Calculated properties

DFT-r2SCAN run on PtIn (space group P63/mmc) finished: net magnetic moment μ = 0.0 μ_B/atom
RPBE run on barium germanide Ba2Ge (space group Pnma), (0 0 1)-oriented surface finished: RPBE energy barrier for dissociative chemisorption of NH3(g) = 0.36 eV, ΔE‡(NH3* dissociation, RPBE) = 0.77 eV, RPBE transition-state energy for NH3 dissociation = 0.36 eV, RPBE E_ads(NH3, molecular) = -0.41 eV, RPBE dissociative adsorption energy of NH3 (adjacent fragments) = -0.83 eV
DFT-r2SCAN run on NaLiBa2V2O8 (space group P-3m1) finished: average volume per atom = 15 A^3/atom
DFT-PBEsol run on barium vanadium arsenide BaV2As2 (space group I4/mmm) finished: average volume per atom = 20 A^3/atom
DFT-r2SCAN run on cesium copper rhodium fluoride Cs2CuRhF6 (space group P-3m1) finished: average volume per atom = 18 A^3/atom
r2SCAN+rVV10 run on PbInF7 (space group P21/c) finished: computed electronic band gap = 2.7 eV
r2SCAN+rVV10 run on YRh5 intermetallic (space group P6/mmm) finished: theoretical density = 10.15 g/cc, formation energy ΔE_cp relative to the most competing phases = 92 meV atom⁻¹, cohesion energy = 5.87 eV atom⁻¹, DOS at E_F = 1.15 per eV per atom
DFT-r2SCAN run on Li2BaPt2 intermetallic (space group I4/mmm) finished: theoretical density = 8.63 g/cc, formation energy ΔE_cp relative to the most competing phases = 63 meV atom⁻¹, cohesion energy = 3.93 eV atom⁻¹, DOS at E_F = 0.14 per eV per atom
r2SCAN+rVV10 run on beryllium indium fluoride BeInF5 (space group P-1) finished: net magnetic moment μ = 0.0 μ_B/atom
r2SCAN+rVV10 run on zinc thioindate (space group P21/m) finished: formation energy = -0.8 eV atom⁻¹
DFT-r2SCAN run on lutetium iridium boride LuIr4B4 (space group I41/acd) finished: average volume per atom = 12 A^3/atom
Our DFT code (PBEsol) run on InP: InP with 3 P removed, in charge state +1, structure 8e56aa finished: net change in energy since the start = 0.74 eV
the Bethe-Salpeter equation (on r2SCAN's bands, from HSE06's gap) run on calcium mercury oxide CaHgO2 (space group R-3m), gap: HSE06 finished: first optically allowed excitonic transition energy (using the HSE06 bandgap) = 3.78 eV
r2SCAN+rVV10 run on lutetium indium telluride Lu3InTe5 (space group Pm) finished: average volume per atom = 32 A^3/atom
the study of a defect (r2SCAN, against HSE06's band edges) run on chalcopyrite silver thioaluminate (space group I-42d), P at the S position (P_S) finished: energy of formation of the defect with the Fermi energy at the gap centre, in the growth limit that favours it = 1.15 eV
DFT-r2SCAN run on lanthanum nickel gallium germanide LaNiGaGe2 (space group I4mm) finished: net magnetic moment μ = 0.0 μ_B/atom
r2SCAN+rVV10 run on BiHg2O(BO3) (space group Cm) finished: average volume per atom = 16 A^3/atom
DFT-PBEsol run on H/OH/SH-terminated Si(111) (θ = 1/3 each, ε = +2%) finished: ΔE_graft = -0.333 eV per site
r2SCAN+rVV10 run on Hg3SiO5 (space group P-1) finished: formation energy = -1.2 eV atom⁻¹
Our DFT code (PBEsol) run on Si: the Si(001) surface with 2 Cl and 1 O added, structure 1fbbb5 finished: net change in energy since the start = -0.54 eV
DFT-r2SCAN run on rock salt neptunium mononitride finished: theoretical density = 13.63 g/cc, cohesion energy = 6.13 eV atom⁻¹ [observed: density 14.1 g/cm³ (NaCl type)]
DFT-r2SCAN run on Mg2Ga intermetallic (space group I4/mmm), (1 0 0)-oriented surface finished: surface energy γ = 0.6 J m-2
DFT-PBE run on cesium copper selenide CsCu4Se3 (space group P4/mmm), (1 0 2)-oriented surface finished: surface energy γ = 0.1 J m-2
PBEsol barriers and modes in the five-frequency model run on Sb solute in Cu under +1.5 GPa at T = 300 °C (remark: positive pressure is hydrostatic tension) finished: log10 impurity diffusivity [cm^2/s] = -16.47
DFT-r2SCAN run on protactinium iridium boride PaIr3B2 (space group C2/m) finished: average volume per atom = 14 A^3/atom
VASP (PBEsol, Makov-Payne) run on Sn–V_O pair (threefold O site) in polar-phase HfO2 for Δμ(O) = −1 eV finished: trap depth E_t for the first electron = 2.67 eV, relaxation energy for the first trapped electron = 1.19 eV, effective Hubbard U of the defect = -0.279 eV, E_b = 0.162 eV
DFT-PBE run on Li2AuSn intermetallic (space group F-43m) finished: net magnetic moment μ = 0.0 μ_B/atom
r2SCAN+rVV10 run on GdSeCl (space group Pmmn) finished: formation energy = -2.4 eV atom⁻¹
r2SCAN+rVV10 run on potassium palladium hydride KPd3H (space group Pm-3m) finished: net magnetic moment μ = 0.0 μ_B/atom
DFT-r2SCAN run on BaNiAs (space group Cmce), (201) surface, no spin finished: surface energy γ = 0.8 J m-2
DFT-r2SCAN run on barium yttrium palladium oxide BaY2PdO5 (space group P4/mbm) finished: G = 69 GPa, modulus of elasticity in tension = 180 GPa
RPBE run on RhCu4Zn (space group Cmmm), (131) surface finished: RPBE dissociative adsorption energy of CH4 (adjacent fragments) = 0.58 eV